Computed values

| Compound | Space group | Case | Functional | Calculated smallest direct gap [eV] |
|---|---|---|---|---|
| trigonal GaBP2 | No. 156 | (11-20) slab, slab thickness = 3.5 Å | HSE06 | 2.049 |